Simulation summary

transition-state theory on rev-vdW-DF2//r2SCAN+rVV10 gives the reaction Ru(acac)(CO)2* + H2 → RuH(CO)2* + Hacac on methylated amorphous SiO2 (a model of SiOCH), with 2.8 Si-CH3 and 1.4 OH per nm², carrying the product of O-H* + Ru(acac)2(CO)2 → O-Ru(acac)(CO)2* + Hacac (1.45 nm² cell, gas at 10 Pa) (remark: not checked against measurements; one patch of a glass that a learned potential made; the slab may have a lower form) an Arrhenius activation energy of the reaction from the adsorbed state at 250 °C of 0.74 eV, a log10 of the rate constant from the adsorbed state in s⁻¹ at 250 °C of 5.5, a decadic logarithm of the reverse reaction rate constant, k in s⁻¹, at 250 °C of 3.1, an Arrhenius activation energy for product desorption into the gas phase at 250 °C of 1.22 eV, a log10 of the rate coefficient for desorption of the gaseous product in s⁻¹ at 250 °C of 6.3 and a log10 γ (γ = reaction probability per collision) at 250 °C of -7.1. transition-state theory on rev-vdW-DF2//r2SCAN+rVV10 gives the reaction [C6H4N3]* + HfCp(NMe2)3 → NMe2* + [C6H4N3]Hf(C5H5)(NMe2)2* (HfCp(NMe2)3 = (cyclopentadienyl)tris(dimethylamido)hafnium) at a full inhibitor layer of benzotriazole (bound by benzotriazole + OH* → C6H4N3* + H2O; 4.2 per nm²) on amorphous HfO2 with 6.7 OH per nm² (1.19 nm² cell, gas at 10 Pa) (remark: not checked against measurements; a higher saddle may lie on the way; from a constrained structure, not a true saddle; one patch of a glass that a learned potential made; with estimated vibrations) an Arrhenius activation energy of the reaction from the adsorbed state at 250 °C of 2.94 eV, a log10 of the rate constant from the adsorbed state in s⁻¹ at 250 °C of -20.3 and a log10 γ (γ = reaction probability per collision) at 250 °C of -32.5. transition-state theory on optB88-vdW//r2SCAN+rVV10 gives the reaction RuCpEt(CO)2 → Ru(C5H5)Et(CO)* + CO* (RuCpEt(CO)2 = dicarbonyl(cyclopentadienyl)(ethyl)ruthenium) at a full inhibitor layer of aniline (bound by aniline → C6H6N* + ½ H2; 5.4 per nm²), less one molecule per cell, on clean Cu(111) (A = 1.48 nm², P = 10 Pa) (remark: not checked against measurements; a lower path may exist; a surface atom is drawn up, over an unknown barrier; from a constrained structure, not a true saddle; the inhibitors move aside, over an unknown barrier; with estimated vibrations) an Arrhenius activation energy of the reaction from the adsorbed state at 250 °C of 3.32 eV, a log10 of the rate constant from the adsorbed state in s⁻¹ at 250 °C of -19.7 and a log10 γ (γ = reaction probability per collision) at 250 °C of -31.5. transition-state theory on optB88-vdW//r2SCAN+rVV10 predicts that the reaction Ru(EtCp)(NC4H4) → C11H12NRu* + H* (by C-H scission, on the surface's metal atoms; Ru(EtCp)(NC4H4) = (ethylcyclopentadienyl)(pyrrolyl)ruthenium) at a full inhibitor layer of butanethiol (bound by BuSH → C4H9S* + ½ H2; 5.6 per nm²), less one molecule per cell, on clean TiN(100) (A = 1.78 nm², P = 10 Pa) (remark: not checked against measurements; from a constrained structure, not a true saddle; the reference layer relaxed to a lower form; with estimated vibrations) has an Arrhenius activation energy of the reaction from the adsorbed state at 250 °C of 4.40 eV, a log10 of the rate constant from the adsorbed state in s⁻¹ at 250 °C of -29.2 and a log10 γ (γ = reaction probability per collision) at 250 °C of -41.3.